Computed values

compound, space group, system, functional, remark, result
Ge, "P6₃/mmc, No. 194", "Ga substituting for Ge at the I3-type (T2) stacking fault on the (0001) plane, in the q = -1 charge state", PBEsol on rescaled r2SCAN geometries (VASP), not checked against measurements, "segregation energy (on the site nearest the fault plane, negative if bound) -0.009 eV; segregation energy (on the lowest site near the fault, negative if bound) -0.011 eV"
gaseous AlMe2(OH2), -, name: aquadimethylaluminium, binary-encounter-Bethe (BEB) theory on Hartree-Fock orbitals with an ωB97M-V threshold, not checked against measurements, total electron-impact ionization cross section at 50 eV 12.2 Å²; total electron-impact ionization cross section at 70 eV 12.4 Å²; total electron-impact ionization cross section at 100 eV 11.8 Å²; total electron-impact ionization cross section at 200 eV 9.01 Å²; total electron-impact ionization cross section at 500 eV 5.17 Å²; total electron-impact ionization cross section at 1000 eV 3.11 Å²
bare m-ZrO₂(1̄11) surface, -, "Cl atom (bonded to 2 Zr of the surface) of the adsorbed product of the step HfCl4 → HfCl3* + Cl*, 0.75 nm⁻² coverage", HSE06 ΔSCF on r2SCAN+rVV10 geometries, not checked against measurements; the product may have lower forms, core-level Cl 2p3/2 binding-energy shift (relative to Cl bonded to Hf in gaseous HfCl4) -2.97 eV
β-Ga₂O₃ (C2/m) with substitutional Ta_Ga at a concentration of 3.2×10²¹ cm⁻³ (8.33% of Ga sites), -, "dopants: neutral and periodic, site neighbors: 6 O, lattice: undoped r2SCAN, SOC: off", HSE06 on r2SCAN geometries, "not checked against measurements; dopant states pin the Fermi level, so the carrier count is an estimate", "band velocity relative to the undoped band's (corrected for the array's band folding, conduction band, at the level that 0.5 electrons per dopant would reach) 0.99; spectral weight kept by the unfolded band (conduction band, at the level that 0.5 electrons per dopant would reach) 90 %; share of the band on Ta (conduction band, at the level that 0.5 electrons per dopant would reach) 4.9 %; share of the band on the replaced atom before doping (conduction band, at the level that 0.5 electrons per dopant would reach) 4.2 %"
am-Ga₂O₃, -, "O atom (bonded to 3 Ga at 1.79 to 1.90 Å), melt-quench model no. 1, without defects", r²SCAN, such values missed their lab check; a learned potential made the glass, quadrupole coupling C_Q of ¹⁷O 5.29 MHz; field-gradient asymmetry η 0.74
reduced-density amorphous InGaZnO₄ (ρ = 5.24 g cm⁻³), -, "Zn atom (bonded to 4 O; 3.25 Å from the defect) at an O vacancy (charge 0; the missing O was bonded to 1 In, 1 Ga and 1 Zn; nearest metals Ga at 1.5 Å, Zn at 1.7 Å, In at 2.3 Å, Zn at 3.0 Å and Zn at 3.2 Å)", HSE06 on r2SCAN geometries, such values missed their lab check; a learned potential made the glass; the structure isn't a minimum in HSE06, quadrupole coupling C_Q of ⁶⁷Zn 21.3 MHz
W((CH3)3CN)(N(CH3)2)2 adsorbed on W(110), -, -, r2SCAN+rVV10//rev-vdW-DF2, the same calculation in rev-vdW-DF2 missed its lab check, "formation energy (against W(s), CH4(g), NH3(g) and H2(g)) 3.77 eV"
the intermediate in the aqueous cleavage of the Si-O bond of Si(OH)3-OSi(OH)3 (a cluster model of SiO2) by HF2⁻, -, "4 further explicit waters, etchant at 1 mol/L, associative path; at this point: adduct", ωB97M-V/SMD//B3LYP-D4, -, Si-O Wiberg bond order (bond to the leaving group) 0.67; intrinsic atomic orbital charge on the central Si 1.91 e; intrinsic atomic orbital charge on the leaving O -1.03 e; Si-F Wiberg bond order (new bond) 0.46